Computed values

compound  space group  case  functional  remark  result
SnGe₅S₄Se₈  -  freestanding sheet  r2SCAN+D3(BJ)  doubtful: it includes the strain energy of another functional's geometry  enthalpy of mixing from the two-dimensional end members Sn₃S₂Se₄ and Ge₃S₂Se₄ of the same structure type -0.550 meV per atom
Al₃RhRu₂  P4/mmm  neutral ruthenium vacancy (V_Ru), 24-atom cell, from the pure elements  MACE-MPA-0 (machine-learned potential)  -  defect formation enthalpy ΔH_f 1.32 eV
AlAsSiS  -  gallium at the aluminum position (Ga_Al) in a sheet, 1 in 12  GAM  doubtful  electron affinity χ 3.46 eV
GeSeTe  P21/m  -  rVV10  without LO-TO splitting  maximum zone-center phonon frequency (no LO-TO splitting) 212 1/cm